[hybrid DFT (HSE06)] hexagonal H₃O₃Y (0001), 5.2 Å thin film: calculated minimum direct band gap = 5.385 eV
[DFT (PBEsol)] Mo₂N₆TaW₃ in P3m1: DOS near E_F (about ±0.4 eV) = 0.663 states/eV per atom
[SOGGA] In₃Ir₂Ti₃ in P-62m, Mo incorporated on the Ti sublattice, 1 in every 9 substituted (remark: doubtful: it includes the strain energy of another functional's geometry): ΔE_sub = 1.6 eV
[DFT (r2SCAN)] Co₆Ti₇ in R-3m, neutral vacancy on the Ti sublattice (6-fold site), Co-rich environment, 52 atoms per supercell: defect formation energy = 2.0 eV
[MACE-MPA-0 (machine-learned potential)] AlIn₂N₂Sb in Cm (remark: doubtful: it relaxed to a cell whose proportions differ from the given one's by over 8%): V/N = 19 A^3/atom
[DFT (PBEsol)] GeNi₂Si in P2₁: V/N = 12 A^3/atom
[DFT (r2SCAN)] CoFe, thin film exposing the (110) face, around 8 angstroms thick, outermost iron swapped out for platinum: electron work function = 5.2 eV
[SOGGA11] Pt₇Zn₂ in P-31m: DOS near E_F (about ±0.4 eV) = 0.717 states/eV per atom
[PET-OMAD-S (machine-learned potential)] Rh₃SbZn₂ (11-20) in P-3m1, 6.5 Å thin film: E_surf = 1.3 J m-2
[DFT (PBEsol)] Co3PtPd2 in C2/m, (100) surface, 16.4 Å film: electron work function = 4.9 eV
[r2SCAN+rVV10] MgPb3S3Se in Cm, (010) surface, 8.2 Å film: CBM depth below vacuum = 3.2 eV
[PET-OMat-S (machine-learned potential)] Ba₄BrHN₂ in R-3m, neutral vacancy on the Ba sublattice (6-fold site), 32-atom supercell, elemental reference states: defect formation energy = 3.3 eV